Crystal  Space group  Case  Functional  Remark  Result
AgCuGa2Se4  I-4  Cd substituting for Ag, 1 in 4  DFT-PBE  -  lattice constant a 5.870 Å; lattice constant c 11.47 Å; mean distance from the doped site to its 4 nearest neighbours 2.681 Å; change in volume per atom 1.654 %
Mo<sub>6</sub>W  R-3  -  SevenNet-0 (machine-learned potential)  -  lowest optical phonon at the zone centre (negative if imaginary) 79.12 cm⁻¹
(001)-oriented FeSb<sub>2</sub> surface  Pnnm  4.7 Å thick film  DFT-PBEsol  doubtful  work function 4.39 eV
GaInS<sub>2</sub>  P-6m2  neutral Li<sub>i</sub>, 32 atoms per supercell, pure elements as reference  PBE+D3(BJ)  doubtful  formation energy -0.76 eV
TiHfPb<sub>2</sub>O<sub>6</sub>  P4mm  neutral Hf<sub>i</sub>, 30 atoms per supercell, pure elements as reference  DFT-PBE  doubtful  formation energy 3.00 eV
rutile RhO<sub>2</sub>  -  F<sub>O</sub>, substituted fraction x = 1/16  DFT-r2SCAN  -  substitution energy -0.94 eV
IrNiGe2  Pmn21  (100) surface, 7.2 Å film  DFT-PBE  -  density of states within about 0.4 eV of the Fermi level 0.565 states/eV per atom
ZrSi5N8  I-4  neutral O interstitial, 28-atom cell, from the pure elements  WC  doubtful: it includes the strain energy of another functional's geometry  formation energy 0.03 eV
rock-salt KCl  -  Se<sub>Cl</sub>, substituted fraction x = 1/16  revPBE  -  net spin moment of the cell 1 μB; largest spin moment on one atom 0.946 μB
(11-20)-oriented SnGeSeTe surface  R3m  4.2 Å thick film  revPBE  -  ionization potential 4.51 eV
Sn<sub>2</sub>Ag<sub>3</sub>Li<sub>3</sub>  Pmm2  neutral V<sub>Sn</sub> (site 1 of 2), biaxial ε<sub>∥</sub> = -1%, (001) plane in the ordered lattice's basis, cell size 32 atoms, μ<sub>i</sub> at pure-element values  DFT-PBEsol  -  formation energy 1.51 eV
AlCu  R-3m  neutral Al vacancy, 32-atom cell  PBE+D3(BJ)  doubtful: the k-mesh, or the interpolation on it, may be too coarse  density of states within about 0.4 eV of the Fermi level 0.338 states/eV per atom
Hg<sub>2</sub>PBr  R3m  neutral V<sub>Br</sub>, 28 atoms per supercell, pure elements as reference  PET-OMat-S (machine-learned potential)  -  formation energy 2.00 eV
Rb5Ca2As3  I4/mmm  -  PET-MAD-S 1.6+D3(BJ) (machine-learned potential)  -  shear modulus (Hill average) 14.36 GPa; Young's modulus (Hill average) 35.46 GPa; elastic constant C11 43.91 GPa; elastic constant C12 14.70 GPa; elastic constant C13 10.66 GPa; elastic constant C33 41.37 GPa
ZnMnS<sub>2</sub>  P3m1  Sn<sub>Mn</sub>, substituted fraction x = 1/9  PET-OMat-S (machine-learned potential)  not the ground state  substitution energy 1.06 eV
TiZrPbSnO<sub>6</sub>  Imm2  -  DFT-HSE06  -  calculated band gap 2.78 eV
(0001)-oriented TaGeSi surface  P3<sub>2</sub>12  8.9 Å thick film  DFT-PBEsol  -  density of states within about 0.2 eV of the Fermi level 0.701 states/eV per atom
GeSi<sub>4</sub>C<sub>5</sub>  P3m1  Ga<sub>Si</sub> (site 2 of 4), substituted fraction x = 1/16  optB88-vdW  -  calculated widest gap near the Fermi level 1.741 eV; calculated gap between filled and empty levels 0.000 eV
(11-20)-oriented wurtzite AlP surface  -  7.7 Å thick film  r²SCAN+D3(BJ)  doubtful: it includes the strain energy of another functional's geometry  surface energy 1.08 J/m2
(001)-oriented rock-salt LiCl surface  -  10.2 Å thick film  LAK  doubtful: it includes the strain energy of another functional's geometry  surface energy 0.22 J/m2
(001)-oriented ScLiO<sub>2</sub> surface  P4<sub>1</sub>2<sub>1</sub>2  6.6 Å thick film  DFT-r2SCAN  -  surface energy 1.35 J/m2
GeC<sub>3</sub>  P-4m2  -  GFN1-xTB (tight binding)  doubtful: the cell and its end members may not have kept one structure  energy of mixing from C and Ge in the Fd-3m structure 1199 meV/atom
(11-20)-oriented rhombohedral Al<sub>4</sub>C<sub>3</sub> surface  -  5.0 Å thick film  PBE+D3(BJ)  -  electron affinity 4.38 eV
monoclinic CoGe  -  -  DFT-PBEsol  -  density of states within about 0.2 eV of the Fermi level 0.528 states/eV per atom
In2GaP2As  Imm2  -  DFT-r2SCAN  -  formation energy -0.41 eV/atom
GaAl<sub>3</sub>N<sub>4</sub>  Pm-3m  S<sub>N</sub> (next to 6 Al), substituted fraction x = 1/16  PBE+rVV10L  doubtful  net spin moment of the cell 0.338 μB; largest spin moment on one atom 0.018 μB
TiZrBa<sub>2</sub>O<sub>6</sub>  Fm-3m  neutral V<sub>Ba</sub>, cell size N<sub>atoms</sub> = 40  WC  doubtful  net spin moment of the cell 0.475 μB; largest spin moment on one atom 0.015 μB
L10 HgPd  -  -  DFT (LDA)  -  density of states within about 0.2 eV of the Fermi level 0.251 states/eV per atom; mean Fermi velocity 9.898 10⁵ m/s
NiBr2  -  sheet  DFT-r2SCAN  -  ionization potential 6.67 eV
(11-20)-oriented AlIn<sub>2</sub>As<sub>3</sub> surface  P3m1  8.4 Å thick film  DFT-PBE  -  electron affinity 3.90 eV
(10-10)-oriented MoB<sub>2</sub> surface  P6<sub>3</sub>/mmc  10.1 Å thick film  DFT-PBE  -  density of states within about 0.2 eV of the Fermi level 0.304 states/eV per atom
Ta<sub>2</sub>HfC<sub>3</sub>  P-3m1  neutral Ta<sub>Hf</sub>, 24 atoms per supercell, pure elements as reference  DFT-r2SCAN  -  formation energy 1.14 eV